Simulation summary

transition-state theory on rev-vdW-DF2//r²SCAN+rVV10 gives MoO2Br2 adsorbed on a full inhibitor layer of acetylacetone (enol) (bound by Hacac + NH2* → C5H7O2* + NH3; 3.4 per nm²) on a-Si$_{3}$N$_{4}$ with 4.3 NH$_{2}$/nm² and 4.3 NH/nm² (at a gas pressure of 10 Pa, in a 1.16 nm² simulation cell) (remark: not checked against measurements; one patch of a glass that a learned potential made; the slab has a lower form; with estimated vibrations) a log10 of the equilibrium fractional coverage by the intact molecule, ignoring reactions (400 °C) of -7.3.

rev-vdW-DF2 predicts that one Sc atom on free-standing monolayer 1H-NbS2 with two S vacancies, one in each face and as close as they can be (remark: the same calculation in r2SCAN+rVV10 missed its lab check; a lower state that displaces an atom of the sheet isn't counted; a site away from the opening is lower) has a binding energy (at its deepest site, against the free atom, positive if bound) of 6.11 eV, an energy relative to bulk Sc (at its deepest site) of -1.99 eV and an energy relative to an adatom on the pristine sheet (at its deepest site) of 0.78 eV.

r²SCAN ΔSCF on r²SCAN+rVV10 geometries gives an I atom (bonded to 5 F) of gaseous iodine pentafluoride (IF5) (gas phase, single molecule) a core-level I 3d5/2 binding energy (from the vacuum level, calibrated to one measured line) of 633.51 eV, a core-level I 3d5/2 binding-energy shift (relative to I bonded to H in gaseous HI) of 5.95 eV, an initial-state part of the I 3d5/2 shift (relative to I bonded to H in gaseous HI) of 6.51 eV and a final-state (screening) part of the I 3d5/2 shift (relative to I bonded to H in gaseous HI) of -0.56 eV.

r²SCAN+rVV10 gives the reaction Si-O + NH3 → Si-NH2 + H-O of one molecule with one Si-O bond in amorphous carbon-doped silicon oxide (SiCOH) with a methyl/Si molar ratio of unity (represented by Si$_{22}$C$_{22}$O$_{33}$H$_{66}$) (after reaction at a typical Si–O bond with length 1.63 Å and Si–O–Si angle 148°, attacked Si initially having 3 O and 1 C neighbors, leaving O having 2 Si) (remark: the glass is a bond-switching model) a distance from the attacked Si to the leaving O of 3.41 Å, a distance from the attacked Si to the molecule's N of 1.74 Å, a distance from the molecule's N to the transferred H of 1.70 Å and a distance from the leaving O to the transferred H of 1.00 Å.

PBEsol on HSE06 geometries gives a Fe$_{\mathrm{Al}}$ center in sapphire (Al$_{2}$O$_{3}$) (charge +2, spin 3/2, about C3 symmetry, nucleus: Fe with 6 O at 1.80 to 1.91 Å, part of the defect and with the most spin) (remark: transition-metal guests' couplings missed their lab check; the orbital term is left out, and may be large) an isotropic ⁵⁷Fe hyperfine coupling a of -13.1 MHz and an axial ⁵⁷Fe hyperfine coupling b (A∥ = a + 2b) of 0.12 MHz.

DFT (r2SCAN) predicts that interstitial Cu (Cu$_{\mathrm{i}}$) diffusion in tantalum carbide Ta$_{2}$C (P-3m1, #164) has a Bader charge of Cu (at the transition state) of -0.52 e, a magnetic moment of Cu (at the transition state) of 0.0 μB, a relaxation volume (at the transition state) of 17.0 Å³, a shortest Cu-C distance (at the transition state) of 1.96 Å and a shortest Cu-Ta distance (at the transition state) of 2.16 Å.

hybrid DFT (HSE06) gives Hf on Si's site next to interstitial H in alpha-quartz SiO2 (P3221) (charge 0, spin 1/2, about C1 symmetry, nucleus: O with 1 Si at 1.60 Å and 1 Hf at 1.92 Å, 2.3 Å from the atom with the most spin) (remark: this charge is never the stable one) a principal ¹⁷O hyperfine value (smallest in size) of -33.7 MHz, a principal ¹⁷O hyperfine value (middle in size) of -33.9 MHz, a principal ¹⁷O hyperfine value (largest in size) of -53.3 MHz and a core-polarization part of the isotropic ¹⁷O hyperfine coupling of 4.64 MHz.

r²SCAN+rVV10 gives the reaction Cl* + H* → HCl(g) (recombinative desorption) with one atom from each of two neighbouring top atoms that aren't dimerised (GeH-Cl and GeH-H) on hydrogen-passivated (2×1) reconstruction of the germanium (001) surface, outside the reaction site (2.56 nm² surface cell) a zero-point correction to the activation barrier of -0.13 eV and a zero-point correction to the reaction energy (to the separated products) of -0.06 eV.

B2GP-PLYP-D3(BJ)//ωB97X-D3(BJ) predicts that the gas-phase electron-impact dissociative ionization Rh(allyl) + e⁻ → allyl⁺ + Rh + 2e⁻ (remark: not checked against measurements; a ground state's spin is unsure; an atom's spin-orbit lowering may be too small) has a thermochemical threshold energy at 0 K of 11.27 eV.

HSE06-D3//r²SCAN+rVV10 gives H2S adsorbed on Si(111), with one CH3 on each top Si atom (coverage 0.87 per nm², intact) (remark: not checked against measurements) an adsorption energy (negative if bound) of -0.16 eV.

LDA on r²SCAN+rVV10 geometries gives scandium replacing aluminum paired with oxygen replacing nitrogen at the 180-degree domain wall on (10-10) in wurtzite AlN (zigzag polarity-inversion boundary IDB*, defect charge +1, crystal coordinates (0.333, 0.667, 0) and (-0.333, 0.333, 0) on the nonpolar parent's axes, one defect per 185 Å² of interface) (remark: not checked against measurements; uncorrected for its images' field, which can attract the wall) a binding energy to the wall (positive if they attract) of 0.237 eV and a size of its energy difference between the two domains of 0.000 eV.

DFT (r2SCAN) gives N on O's site next to Si on Hf's site in HfZrO4 (Pc) (polar orthorhombic phase, Hf and Zr in alternate (001) planes, charge -1, on the O site with 2 Hf at 2.12 to 2.24 Å and 2 Zr at 2.15 to 2.26 Å) (remark: such values missed their lab check, which had only other elements) an initial-state Zr 3d binding-energy shift from the perfect crystal (one atom 2.9 Å from the defect's centre) of -0.36 eV, an initial-state Zr 3d binding-energy shift from the perfect crystal (one atom 3.0 Å from the defect's centre) of -0.20 eV, an initial-state Zr 3d binding-energy shift from the perfect crystal (one atom 3.6 Å from the defect's centre) of 0.12 eV and an initial-state Zr 3d binding-energy shift from the perfect crystal (one atom 4.4 Å from the defect's centre) of -0.44 eV.

DFT (r2SCAN) predicts that the Σ43 (761)[-111] symmetric tilt grain boundary in fcc Al (remark: not checked against measurements) has a work of separation to the crystal's plain, relaxed faces of 1.74 J/m² and a work of cleaving the perfect crystal on the boundary's planes of 2.25 J/m².

vdW-DF2 gives SiH2 adsorbed on Ru(0001), with a full layer of H in fcc hollows (coverage 0.99 per nm², intact) (remark: not checked against measurements; a bond of the surface opens) an adsorption energy (negative if bound) of -2.36 eV.

r²SCAN+rVV10 gives one Ca atom on free-standing monolayer 1H-MoS2 with a vacancy of one Mo and three of its S neighbours (cut from the upper face) (where it lands from above) a Bader charge of Ca of 1.43 e, a Hirshfeld moment of Ca of 0.00 μB, a net spin moment of 0 μB, a shortest Ca-S distance of 2.55 Å and a shortest Ca-Mo distance of 3.09 Å.

scalar-relativistic r²SCAN gives an isolated system of one neutral scandium atom and one neutral tin atom (lowest-energy state found, ratio of the interatomic potential to the unscreened nuclear repulsion) (remark: not checked against measurements) a screening function (0.25 Å apart) of 0.178, a screening function (0.3 Å apart) of 0.140, a screening function (0.35 Å apart) of 0.110, a screening function (0.4 Å apart) of 0.0879, a screening function (0.45 Å apart) of 0.0717 and a screening function (0.5 Å apart) of 0.0595.

r²SCAN on HSE06 geometries gives interstitial O in hexagonal La2O3 (P-3m1) (charge -1, spin 1/2, about C2h symmetry, nucleus: La with 8 O at 2.39 to 2.83 Å, 2.69 Å from the atom with the most spin, mean of 2 alike) (remark: this charge is never the stable one) a net spin on the atom (in its Voronoi cell) of -0.003 electrons.

LAK ΔSCF on r²SCAN geometries gives an O atom (neighbours In at 2.07 Å (which has 5 O), In at 2.09 Å (6 O), In at 2.12 Å (6 O)) in non-crystalline In–Ga–Zn oxide with [In]:[Ga]:[Zn] = 2:2:1 (non-defective cell, melt-quench realization 2) (remark: not checked against measurements; a learned potential made the glass) a core-level O 1s binding-energy shift (relative to its element's mean in the defect-free film) of -0.83 eV.

HSE06 on r²SCAN+rVV10 geometries gives an isolated slab with 6 metal-atom layers built from bulk P21/c HfO$_{2}$ in the (001) orientation (surface peroxide formed by adding 1 O to each face of the 26 Å² cell) (remark: not checked against measurements) a surface energy (mean of both faces, relative to the crystal and free O2 at 0 K) of 1.77 J/m², an energy relative to the bulk monoclinic (P21/c) phase and free O2 at 0 K of 486.5 meV per cation, an energy change from the bare film (per O added as a peroxide, taking up O2, negative if favorable) of 0.266 eV, a magnitude of the difference between its faces' vacuum levels of 0.00 eV and a change in ionisation energy from the bare film (from the bulk band edge, mean of both faces) of 0.15 eV.

HISS gives a S$_{\mathrm{O}}$ center in magnesium oxide MgO (Fm-3m, #225) (μ$_{tot}$(q = +4) = 0 μB, μ$_{tot}$(q = +3) = 1 μB) (remark: a lower electronic state was found; one charge is never the lowest (negative U); an unsure charge correction; one vibration describes it poorly; from an extrapolated curve; such barriers missed their lab check, and real ones can be far lower) a classical capture barrier from the configuration-coordinate curves (electron capture at charge +4) of 1.44 eV.

DFT (r2SCAN) gives an O atom (bonded to 2 In, 1 Ga and 1 Zn at 1.94 to 2.20 Å) in non-crystalline In–Ga–Zn oxide with [In]:[Ga]:[Zn] = 4:2:3 (non-defective cell, melt-quench realization 3) (remark: such values missed their lab check; a learned potential made the glass) a quadrupole coupling C_Q of ¹⁷O of -3.30 MHz and a field-gradient asymmetry η of 0.19.

hybrid DFT (HSE06) predicts that a dangling bond on an As atom bonded to one Al, one Ga and one In, near the interface of Al2O3 with As-terminated In0.5Ga0.5As(001) (in the In0.5Ga0.5As layer, 0.8 Å from its lower arsenic-terminated (001) boundary with Al2O3 (interface 2)) (remark: one site in one model; shallow levels aren't counted; the defect moves or rebonds away from this site) has a stable charge with the Fermi level at the VBM of In0.5Ga0.5As of 1 e and a stable charge with the Fermi level at the CBM of In0.5Ga0.5As of -1 e.

r²SCAN + Boltzmann transport with a constant relaxation time predicts that InTe (Fm-3m) (r2SCAN structure) (remark: this method missed its lab check on Hall coefficients for a constant mean free path; without dispersion, so weakly bound layers or chains may lie too far apart) has an ordinary weak-field Hall coefficient at 295 K (negative if electron-like) of -3.77 ×10⁻¹⁰ m³/C.

harmonic transition-state theory on RPBE//rev-vdW-DF2 gives the reaction Al(CH3)2Cl* → Al(CH3)2* + Cl* on Al-terminated θ-CuAl2(001) precovered with 6.8 CH3 per nm² (1.46 nm² cell) (remark: the surface itself rearranges; the layer rearranges into a higher form than its reference, and a lower one may exist; the saddle is mainly another motion than the bond's breaking; the reactant is unbound in this method, so this means little) a log10 of the forward rate constant in s⁻¹ (200 °C) of -11.4, a log10 of the forward rate constant in s⁻¹ (300 °C) of -7.5 and a log10 of the forward rate constant in s⁻¹ (400 °C) of -4.8.